Calculated properties

1. triclinic C3H3N7S3 [P-1]: rVV10 (remark: doubtful) electron band mass 1.26 m₀